DFT results

At the rev-vdW-DF2 level, Hf[N(CH3)2]4 on pristine Pd(111) (non-dissociative adsorption, θ = 0.95 nm⁻²) shows a minimum Hf-Pd distance between adsorbate Hf and surface Pd of 2.77 Å.